compound; space group; method; remark; ΔE_f [eV atom⁻¹]; measured
BaCa2S3; Immm; DFT (PBEsol); -; -2.1; -
Ti2VGe2Si4; C222; r2SCAN meta-GGA; -; -0.4; -
TiPdZn2; F-43m; SCAN+rVV10; -; -0.5; -
calcium peroxide; Cmcm; SevenNet-l3i5 (machine-learned potential); -; -1.9; CaO2 (CaC2 type, I4/mmm): formation enthalpy = -157.5 kcal/mol (298 K)
CaPt3B2; P6/mmm; HSE06 hybrid DFT; doubtful: it includes the strain energy of another functional's geometry; -0.6; -
NbWC; P3m1; MS2; doubtful: it includes the strain energy of another functional's geometry; -0.3; -
ordered Ba0.8Sr0.2O; I4/m; TPSS; doubtful: it includes the strain energy of another functional's geometry; -2.6; -
HfPtPdAg; I-4m2; HSE06 hybrid DFT; -; -0.8; -